At the MN12-SX level, MgZr2Mo (P4/mmm) shows a density of states within about 0.2 eV of the Fermi level of 0.735 states/eV per atom and a mean Fermi velocity of 4.214 10⁵ m/s.

According to HSE06, MgCdHg2Se4 (P3m1) (P3m1-type order, 30% pairs of dissimilar atoms) has a density of 6.191 g/cm³, a mean distance to the nearest neighbour of 2.637 Å, a lattice constant a of 4.333 Å and a lattice constant c of 28.16 Å.

According to r2SCAN+D3(BJ), C5H5FIN (P21/m) (at a pressure of 1.5 GPa) has a volume of 12 Å³ per atom.

According to r2SCAN, Zr2TiRh3 (Immm) (+3% uniaxial strain along [001]) has a lattice constant a of 3.172 Å, a lattice constant b of 4.282 Å, a lattice constant c of 15.19 Å, a density of 8.673 g/cm³, a mean distance to the nearest neighbour of 2.665 Å and a shortest distance from Ti to its first shell of neighbours of 2.629 Å.

At the HSE06 level, cesium manganese bromide (P63/mmc) ((0001) plane strained biaxially by +1%) (remark: not the ground state; doubtful) shows a hole mass (harmonic mean over directions) of 1.024 m_e.

At the PBEsol level, NpCuSbO (P4/nmm) shows a density of states within about 0.2 eV of the Fermi level of 1.530 states/eV per atom, a spin polarisation near the Fermi level of 87.13 % and a largest spin moment on one atom of 2.912 μB.

At the r2SCAN+D3(BJ) level, β-indium monoselenide (P63/mmc) (+2% [0001] uniaxial strain) shows a lowest optical phonon at the zone centre (negative if imaginary) of 14.09 cm⁻¹.

According to r2SCAN, PbGeSi (P-3m1) (-2.4% biaxial strain in the (0001) plane) (remark: doubtful) has an energy relative to the unstrained cell of -3.107 meV/atom.

At the HSE06 level, Na6SnS4 (P63mc) shows a computed band gap of 1.7 eV.

At the PBEsol+DMFT level, TiGa7 (Fm-3m) shows a largest lasting moment of a d shell in the paramagnet of 0.204 μB, a largest instantaneous moment of a d shell of 1.675 μB and a mass enhancement of the quasiparticles of 1.095.

At the PET-OMat-S (machine-learned potential) level, Ba2IrO4 (I4/mmm) (-2% biaxial strain in the (001) plane) shows an energy relative to the unstrained cell of 10.61 meV/atom and a mean in-plane stress, positive in tension of -5.713 GPa.

According to AM05, MgPdO3 (P63/mmc) has a hole mass (harmonic mean over directions) of 2.152 m_e.